DFT results

Task: estimate the r2SCAN + T-matrix and Boltzmann transport result for substitutional chlorine on the phosphorus site in zincblende indium phosphide [F-43m] (+2 charge state, 1 × 10²⁰ defects per cm³, excluding phonon scattering by free carriers) (remark: this method missed its lab check on dopants that give free carriers).
Answer: κL (300 K, defect mass perturbation only) 63.9 W/m-K

Task: estimate the PBEsol (partly with r2SCAN force constants) + T-matrix and Boltzmann transport result for substitutional scandium on the gallium site in monoclinic gallium oxide (Ga(oct) site, charge state 0, [defect] = 1 × 10²⁰ cm⁻³, axes labelled so that b < c < a) (remark: the same calculation in r2SCAN missed its lab check).
Answer: lattice thermal conductivity κ_lat in the [100] direction at room temperature 12.4 W/m-K, b-axis lattice thermal conductivity κ_lat at room temperature 20.7 W/m-K and lattice thermal conductivity perpendicular to the ab plane at room temperature 16.3 W/m-K

Q: What does r2SCAN + T-matrix and Boltzmann transport give for copper at an interstitial site in 4H-silicon carbide (4H structure, charge state +1, defect density 1e20 cm^-3, orientationally averaged, electron-phonon scattering not included) (remark: this method missed its lab check on dopants that give free carriers; the defect's scattering is probably a little low)?
A: The κ_lat at room temperature with boundary scattering (L = 20 nm) is 25.5 W/m-K, the κ_lat at room temperature with boundary scattering (L = 100 nm) is 55.1 W/m-K and the κ_lat at room temperature with boundary scattering (L = 1000 nm) is 93.8 W/m-K.

Q: What does r2SCAN + T-matrix and Boltzmann transport give for a vacancy on the N sublattice of wurtzite gallium nitride (direction-averaged, q = +1, n_def = 1e20 cm⁻³, carrier-phonon scattering not included) (remark: this method missed its lab check on dopants that give free carriers; the defect's scattering is probably a little low; a lower structure may have been missed; this charge state may not be the stable one)?
A: The κ_lat at room temperature with boundary scattering (L = 20 nm) is 16.0 W/m-K, the κ_lat at room temperature with boundary scattering (L = 100 nm) is 31.7 W/m-K and the κ_lat at room temperature with boundary scattering (L = 1000 nm) is 51.6 W/m-K.

Task: estimate the r2SCAN + T-matrix and Boltzmann transport result for substitutional hafnium on the boron site in c-boron phosphide (charge state +1, off-center Hf, free-carrier scattering neglected, defect concentration 1×10²⁰ cm⁻³) (remark: this method missed its lab check on dopants that give free carriers).
Answer: κL (300 K, defect mass perturbation only) 124 W/m-K and lattice thermal conductivity κL at room temperature including only the force-constant perturbation of the defect 183 W/m-K

Task: estimate the r2SCAN + T-matrix and Boltzmann transport result for iron at an interstitial site in bixbyite indium oxide [Ia-3] (charge state +2, 4 unpaired electrons, free-carrier scattering neglected) (remark: this method missed its lab check on dopants that give free carriers; the defect's scattering is probably a little low; leaves out scattering by the defect's spin or reorientation; may not be converged in the phonon mesh; rough, as it's largely extrapolated to long waves; rough, as an atom is too loosely held to be harmonic).
Answer: lattice thermal conductivity (LTC) with 1 × 10^21 defects/cm^3 at room temperature 3.55 W/m-K

Q: What does r2SCAN + T-matrix and Boltzmann transport give for substitutional silver on the aluminum site in w-aluminum nitride (direction-averaged, q = -2, n_def = 1e20 cm⁻³, carrier-phonon scattering not included) (remark: this method missed its lab check on dopants that give free carriers; the defect's scattering is probably a little low)?
A: The κ_lat at room temperature with boundary scattering (L = 20 nm) is 27.1 W/m-K, the κ_lat at room temperature with boundary scattering (L = 100 nm) is 54.6 W/m-K and the κ_lat at room temperature with boundary scattering (L = 1000 nm) is 82.8 W/m-K.

Q: What does HSE06 (partly with r2SCAN force constants) + T-matrix and Boltzmann transport give for a substitutional tellurium impurity in cubic diamond (carbon) (+2 charge state, 1 × 10²⁰ defects per cm³, excluding phonon scattering by free carriers) (remark: the same calculation in r2SCAN missed its lab check on dopants that give free carriers; from a small supercell, whose images affect the defect strongly)?
A: The κ_lat at room temperature with boundary scattering (L = 20 nm) is 63.4 W/m-K, the κ_lat at room temperature with boundary scattering (L = 100 nm) is 169 W/m-K and the κ_lat at room temperature with boundary scattering (L = 1000 nm) is 305 W/m-K.

Task: estimate the PBEsol (partly with r2SCAN force constants) + T-matrix and Boltzmann transport result for substitutional yttrium on the zinc site in wurtzite zinc oxide [P6_3mc] (direction-averaged, q = +1, n_def = 1e20 cm⁻³, carrier-phonon scattering not included) (remark: the same calculation in r2SCAN missed its lab check on dopants that give free carriers; the defect's scattering is probably a little low).
Answer: lattice thermal conductivity κL at room temperature including only the force-constant perturbation of the defect 32.9 W/m-K

Q: What does r2SCAN + T-matrix and Boltzmann transport give for substitutional titanium on the aluminum site in cubic aluminum phosphide (+1 charge state, 1 × 10²⁰ defects per cm³, excluding phonon scattering by free carriers) (remark: this method missed its lab check on dopants that give free carriers; the defect's scattering is probably a little low)?
A: The κ_lat at room temperature with boundary scattering (L = 20 nm) is 11.3 W/m-K, the κ_lat at room temperature with boundary scattering (L = 100 nm) is 23.3 W/m-K and the κ_lat at room temperature with boundary scattering (L = 1000 nm) is 41.0 W/m-K.

Q: What does PBEsol (partly with r2SCAN force constants) + T-matrix and Boltzmann transport give for substitutional antimony on the magnesium site in periclase (magnesium oxide) (q = +1, without phonon-carrier scattering) (remark: the same calculation in r2SCAN missed its lab check on dopants that give free carriers; the defect's scattering is probably a little low)?
A: The phononic thermal conductivity at room temperature with 1 × 10¹⁷ defects per cubic centimeter is 54.2 W/m-K, the phonon thermal conductivity at room temperature and a defect density of 1 × 10¹⁸ cm⁻³ is 53.8 W/m-K, the lattice heat conductivity for 1 × 10¹⁹ defects per cubic centimeter at room temperature is 50.6 W/m-K, the κph (T = 300 K, N_def = 1 × 10²⁰ cm⁻³) is 36.0 W/m-K and the lattice thermal conductivity (LTC) with 1 × 10^21 defects/cm^3 at room temperature is 14.7 W/m-K.

Q: What does r2SCAN + T-matrix and Boltzmann transport give for substitutional fluorine on the oxygen site in wurtzite beryllium oxide [P6_3mc] (direction-averaged, q = +1, n_def = 1e20 cm⁻³, carrier-phonon scattering not included) (remark: this method missed its lab check on dopants that give free carriers)?
A: The κL (300 K, defect mass perturbation only) is 343 W/m-K.